Computed values

We ran N12 on TlNbF8 [Amm2] and found that its mean electron mass is 0.51 electron masses.
When Al4GaNP4 [Imm2] (+2% uniaxial strain along [001], other dimensions held) is calculated with HSE06@PBE, the calculated band gap is 1.29 eV.